Calculated properties

formula, symmetry, system, theory, result
LiNbO3-type zinc metatitanate(01-15), -, "O termination above Zn and, on the other side, O termination above TiO", r2SCAN meta-GGA, surface energy γ̄ (mean of top and bottom surfaces) 1.20 J/m2; isotropic part of the mean tensile surface stress 0.4 N/m
Hf2Zr2C3, C2/m, "(100) surface, ending in HfZr over 2 C and, on the other side, ending in C over HfZr", r2SCAN meta-GGA, surface energy γ̄ (mean of top and bottom surfaces) 3.04 J/m2; isotropic part of the mean tensile surface stress -0.3 N/m
NbSe5, Cmcm, "(041) surface, ending in Se over Se, Nb, 2 Se, Se and 2 Se and, on the other side, ending in Se over Se, Se, Nb, Se, 2 Se, Se and 2 Se", r2SCAN+rVV10, surface energy γ̄ (mean of top and bottom surfaces) 0.26 J/m2; isotropic part of the mean tensile surface stress 0.2 N/m
Ti8CN4(0001), R-3m, "C termination above 4 Ti and, on the other side, 4 Ti termination above 4 N", r2SCAN meta-GGA, surface energy γ̄ (mean of top and bottom surfaces) 2.88 J/m2; isotropic part of the mean tensile surface stress 1.0 N/m
TiCrAs, P-62m, "(11-21) surface, ending in 2 As over 2 Ti and, on the other side, ending in CrAs over Ti", r2SCAN meta-GGA, surface energy γ̄ (mean of top and bottom surfaces) 1.35 J/m2; isotropic part of the mean tensile surface stress 1.3 N/m
CdAlBiTe(10-11), R3m, "Te termination above Al and, on the other side, Cd termination above Bi", r2SCAN+rVV10, surface energy γ̄ (mean of top and bottom surfaces) 0.63 J/m2; isotropic part of the mean tensile surface stress 0.3 N/m
Ba3ZrRuO7(103), I4mm, "a half layer of O termination above Ba and, on the other side, a half layer of O termination above ZrO", r2SCAN meta-GGA, surface energy γ̄ (mean of top and bottom surfaces) 1.25 J/m2; isotropic part of the mean tensile surface stress 0.3 N/m
cadmium formate dihydrate(100), P21/c, "H termination above O and H and, on the other side, HO2 termination above C", r2SCAN+rVV10, surface energy γ̄ (mean of top and bottom surfaces) 0.33 J/m2; occupied surface-state level above the bulk VBM 0.34 eV; unoccupied surface-state depth (E_c − E_ss) 0.23 eV; isotropic part of the mean tensile surface stress 0.1 N/m
Ti2Cu3, I4/mmm, "(103) surface, ending in Cu over Ti, Cu and Cu and, on the other side, ending in Ti over Cu and Cu", r2SCAN meta-GGA, surface energy γ̄ (mean of top and bottom surfaces) 2.13 J/m2; isotropic part of the mean tensile surface stress 1.4 N/m
antiperovskite Mn3PtN, Pm-3m, "(111) surface, ending in N over Mn3Pt and, on the other side, ending in Mn3Pt over N", r2SCAN meta-GGA, surface energy γ̄ (mean of top and bottom surfaces) 1.75 J/m2; isotropic part of the mean tensile surface stress 1.1 N/m
NiAs-type chromium antimonide(0001), -, "Cr termination above Sb and, on the other side, Sb termination above Cr", r2SCAN meta-GGA, surface energy γ̄ (mean of top and bottom surfaces) 1.28 J/m2; isotropic part of the mean tensile surface stress -0.2 N/m
CuMnCr4Se8(100), F-43m, "Cu termination above 2 Se and, on the other side, 2 Se termination above Cr2Se2", r2SCAN meta-GGA, surface energy γ̄ (mean of top and bottom surfaces) 0.57 J/m2; isotropic part of the mean tensile surface stress 0.4 N/m
NaTb(SO4)2·H2O(11-20), P3121, "2 H termination above O (out of 3 O) and 2 O and, on the other side, 2 O (out of 3 O) termination above O2H2 and NaS2O4", r2SCAN meta-GGA, surface energy γ̄ (mean of top and bottom surfaces) 0.36 J/m2; occupied surface-state level above the bulk VBM 0.34 eV; unoccupied surface-state depth (E_c − E_ss) 0.21 eV; isotropic part of the mean tensile surface stress 0.6 N/m
Zn2Ge2AsP3, C2, "(11-1) surface, ending in ZnGeAsP over ZnGeP2 and, on the other side, ending in ZnGeP2 over ZnGeAsP", r2SCAN meta-GGA, surface energy γ̄ (mean of top and bottom surfaces) 0.83 J/m2; unoccupied surface-state depth (E_c − E_ss) 0.70 eV; isotropic part of the mean tensile surface stress 0.7 N/m
Ta2S(001), Pbcm, "S termination above Ta and, on the other side, Ta termination above S", r2SCAN meta-GGA, surface energy γ̄ (mean of top and bottom surfaces) 0.74 J/m2; isotropic part of the mean tensile surface stress 1.5 N/m
Ba2SrSnO(101), Imma, "a half layer of Sr termination above Ba2O2 and, on the other side, a half layer of Sr termination above Ba2Sn2", r2SCAN+rVV10, surface energy γ̄ (mean of top and bottom surfaces) 0.82 J/m2; isotropic part of the mean tensile surface stress 0.5 N/m
Ce2CoIn8(001), P4/mmm, "CeIn termination above 2 In and, on the other side, 2 In termination above CeIn", r2SCAN meta-GGA, surface energy γ̄ (mean of top and bottom surfaces) 0.92 J/m2; isotropic part of the mean tensile surface stress 1.2 N/m
Cu2HgSiSe2S2, Fmm2, "(101) surface, ending in S over Cu2HgSi and, on the other side, ending in 2 Se over S", r2SCAN meta-GGA, surface energy γ̄ (mean of top and bottom surfaces) 0.42 J/m2; isotropic part of the mean tensile surface stress -0.1 N/m
GdAgGe(0001), P-62m, "Gd3Ge termination above Ag3Ge2 and, on the other side, Ag3Ge2 termination above Gd3Ge", r2SCAN meta-GGA, surface energy γ̄ (mean of top and bottom surfaces) 1.53 J/m2; isotropic part of the mean tensile surface stress 1.0 N/m
C15 Laves phase CeIr2(110), -, "CeIr termination above Ir and, on the other side, Ir termination above CeIr", r2SCAN meta-GGA, surface energy γ̄ (mean of top and bottom surfaces) 2.01 J/m2; isotropic part of the mean tensile surface stress 1.9 N/m
perovskite-type LaRh3B(111), -, "LaRh3 termination above B and, on the other side, B termination above LaRh3", r2SCAN meta-GGA, surface energy γ̄ (mean of top and bottom surfaces) 1.84 J/m2; isotropic part of the mean tensile surface stress 2.4 N/m
Ag2SnTe3, Imm2, "(011) surface, ending in half a plane of Ag over Te", r2SCAN+rVV10, surface energy γ̄ (mean of top and bottom surfaces) 0.35 J/m2; isotropic part of the mean tensile surface stress 0.1 N/m
Bi3PdO7(001), C2221, "2 O termination above BiPd and, on the other side, Bi2O3 termination above 2 O", r2SCAN meta-GGA, surface energy γ̄ (mean of top and bottom surfaces) 0.61 J/m2; isotropic part of the mean tensile surface stress 1.0 N/m
Ti5Al2C3, R-3m, "(01-12) surface, ending in Al over C and, on the other side, ending in TiC over Al", r2SCAN meta-GGA, surface energy γ̄ (mean of top and bottom surfaces) 2.87 J/m2; isotropic part of the mean tensile surface stress 0.3 N/m
Ba3Ta6Si4O26, P-62m, "(11-20) surface, ending in O over 2 Ta and, on the other side, ending in 2 O over 2 O and Ta4O2", r2SCAN meta-GGA, surface energy γ̄ (mean of top and bottom surfaces) 1.60 J/m2; isotropic part of the mean tensile surface stress 0.4 N/m
La2Ni4GaSb3, P-4m2, "(001) surface, ending in half a plane of La over Ni and, on the other side, ending in half a plane of La over Sb", r2SCAN meta-GGA, surface energy γ̄ (mean of top and bottom surfaces) 1.44 J/m2; isotropic part of the mean tensile surface stress 0.6 N/m
VPt, P4/mmm, "(100) surface, ending in V over Pt and, on the other side, ending in Pt over V", r2SCAN meta-GGA, surface energy γ̄ (mean of top and bottom surfaces) 2.65 J/m2; isotropic part of the mean tensile surface stress 0.5 N/m
MgHg4S5, P3m1, "(10-11) surface, ending in S over Hg, S, Hg, Hg, S, S and Mg and, on the other side, ending in S over Hg, S, Hg, Hg, S, S, Hg and Mg", r2SCAN+rVV10, surface energy γ̄ (mean of top and bottom surfaces) 0.48 J/m2; isotropic part of the mean tensile surface stress 0.0 N/m
Zr6NiGa2, P-62m, "(0001) surface, ending in Zr3Ga2 over Zr3Ni and, on the other side, ending in Zr3Ni over Zr3Ga2", r2SCAN meta-GGA, surface energy γ̄ (mean of top and bottom surfaces) 1.81 J/m2; isotropic part of the mean tensile surface stress 1.8 N/m
CaYCu4Si4(100), P4/mmm, "CaCu2Si2 termination above YCu2Si2 and, on the other side, YCu2Si2 termination above CaCu2Si2", r2SCAN meta-GGA, surface energy γ̄ (mean of top and bottom surfaces) 1.56 J/m2; isotropic part of the mean tensile surface stress 1.5 N/m
TaNbInC, P-6m2, "(10-11) surface, ending in C over In and Nb and, on the other side, ending in In over Ta", r2SCAN meta-GGA, surface energy γ̄ (mean of top and bottom surfaces) 2.08 J/m2; isotropic part of the mean tensile surface stress 1.4 N/m
AgBSe2(101), I-42d, "Se termination above B and, on the other side, Ag termination above Se", r2SCAN meta-GGA, surface energy γ̄ (mean of top and bottom surfaces) 0.30 J/m2; unoccupied surface-state depth (E_c − E_ss) 0.28 eV; isotropic part of the mean tensile surface stress 0.5 N/m